First-principles data

Formula & Symmetry & Case & Theory & Remark & Result \\
\hline
4H-SiC & - & hydrogen–phosphorus complex (H_i–P_Si), global-minimum configuration found for each charge state & DD-r²SCAN & the pair may not be bound; its two charges lie on unlike sites or axes; not checked against measurements & charge-state transition level (2+/0) referenced to the VBM 1.46 eV; pressure dependence of the (+2/0) level above EV, d(ET − EV)/dP 1 meV/GPa; d(EC − ET)/dp, +2/0 level 2 meV/GPa \\
monoclinic ZrO2 & P21/c & Cr on Zr's site, net spin 0 μB at charge +2 and 1 μB at charge +1 & DD-r²SCAN & the same atoms are lower as another defect; the spin is unsure; the host itself traps this carrier about as well & charge-state transition level (2+/+) referenced to the VBM 0.64 eV; charge-state transition level (2+/+) under the CBM 5.37 eV \\
beta-Si3N4 & - & hydrogen interstitial, overall spin moment 0 μB when the defect charge is +1, 1 μB when it is 0, metastable arrangement when it is +1 & DD-r²SCAN & one charge is never the lowest (negative U) & charge-state transition level (+/0) referenced to the VBM 4.02 eV; charge-state transition level (+/0) under the CBM 2.94 eV \\
monoclinic HfO2 & #14 & boron interstitial & DD-RSH-CAM & a lower state may be missing; this method missed its lab check & charge-state transition level (3+/+) referenced to the VBM 4.63 eV; charge-state transition level (3+/+) under the CBM 2.15 eV; charge-state transition level (+/-) referenced to the VBM 5.66 eV; charge-state transition level (+/-) under the CBM 1.12 eV \\
Cu-for-Sn substitution in a freestanding 1T-phase SnS2 monolayer & - & - & HSE & such values missed their lab check & charge-state transition level (0/-) referenced to the VBM 1.48 eV; charge-state transition level (0/-) under the CBM 1.04 eV; Fermi-level position of the 0/-1 charge-state transition, with the vacuum level as zero -5.96 eV; charge-state transition level (-/2-) referenced to the VBM 2.42 eV; charge-state transition level (-/2-) under the CBM 0.11 eV; Fermi-level position of the -1/-2 charge-state transition, with the vacuum level as zero -5.02 eV \\
S atom adsorbed on the surface of a freestanding 1T-ZrS2 monolayer & - & - & rev-vdW-DF2 & one charge is never the lowest in HSE06 (negative U); such values missed their lab check & charge-state transition level (0/-) referenced to the VBM 1.70 eV; charge-state transition level (0/-) under the CBM -0.57 eV; Fermi-level position of the 0/-1 charge-state transition, with the vacuum level as zero -4.89 eV; charge-state transition level (-/2-) referenced to the VBM 0.88 eV; charge-state transition level (-/2-) under the CBM 0.25 eV; Fermi-level position of the -1/-2 charge-state transition, with the vacuum level as zero -5.71 eV \\
ferroelectric TaLiO3 & - & hydrogen dopant on an oxygen site & DD-RSH-CAM & this method missed its lab check & charge-state transition level (+/0) referenced to the VBM 5.72 eV; charge-state transition level (+/0) under the CBM 0.90 eV \\
c-BN & - & fluorine interstitial & r²SCAN with HSE06 band edges & a lower state may be missing; the host's gap may be too narrow & charge-state transition level (+/0) referenced to the VBM 2.84 eV; charge-state transition level (+/0) under the CBM 2.95 eV; charge-state transition level (0/-) referenced to the VBM 3.84 eV; charge-state transition level (0/-) under the CBM 1.95 eV \\
Se atom adsorbed on the surface of a freestanding 1T-SnSe2 monolayer & - & - & r²SCAN+rVV10+SOC & one charge is never the lowest in HSE06 (negative U); such values missed their lab check & charge-state transition level (2+/+) referenced to the VBM 0.04 eV; charge-state transition level (2+/+) under the CBM 1.04 eV; Fermi-level position of the +2/+1 charge-state transition, with the vacuum level as zero -6.26 eV; charge-state transition level (+/0) referenced to the VBM 0.10 eV; charge-state transition level (+/0) under the CBM 0.97 eV; Fermi-level position of the +1/0 charge-state transition, with the vacuum level as zero -6.19 eV \\
InP & - & molybdenum interstitial & HSE & a lower state may be missing; less sure for a partly filled d or f shell; this method missed its lab check & charge-state transition level (2+/+) referenced to the VBM 0.49 eV; charge-state transition level (2+/+) under the CBM 0.92 eV \\
interstitial Cd in fluorinated silica glass (SiOF) containing 7% F & - & mean of per-cell minimum-energy sites & HSE06 on r²SCAN geometries & not checked against measurements; the glass is a bond-switching model & charge-state transition level (2+/+) referenced to the VBM 2.66 eV; charge-state transition level (+/0) referenced to the VBM 3.45 eV \\
anatase TiO2 & - & tantalum dopant on a titanium site & HSE06 + a hydrogenic model with r²SCAN's band mass & spin-orbit coupling matters here, and is left out; less sure for a partly filled d or f shell; the host's gap is unsure; this method missed its lab check & charge-state transition level (+/0) referenced to the VBM 3.68 eV; charge-state transition level (+/0) under the CBM 0.00 eV \\
Al7ScN8 & #8 & chlorine interstitial, alloy with ordered site occupancies & HSE & a lower state may be missing; not converged with the cell's size; a charge may not be stable; the host's gap may be too narrow; the guest may have taken a host atom's site; this method missed its lab check & charge-state transition level (2+/+) referenced to the VBM 2.15 eV; charge-state transition level (2+/+) under the CBM 3.23 eV \\
an extra Ba atom in amorphous SiO2 & - & mean over cells' lowest sites & PBEsol on r²SCAN geometries & not checked against measurements; a learned potential made the glass; a charge between them is left out, as it didn't stay on the guest & charge-state transition level (2+/0) referenced to the VBM 3.74 eV \\
2H-WS2 & #194 & nitrogen dopant on a sulfur site & HSE & may be too deep; not checked against measurements & charge-state transition level (0/-) referenced to the VBM 0.32 eV; charge-state transition level (0/-) under the CBM 1.27 eV \\
Si & - & carbon–tin complex (C_i–Sn_Si), global-minimum configuration found for each charge state & HSE & - & charge-state transition level (0/-) referenced to the VBM 1.05 eV; pressure dependence of the (0/-1) level above EV, d(ET − EV)/dP -8 meV/GPa; d(EC − ET)/dp, 0/-1 level -10 meV/GPa \\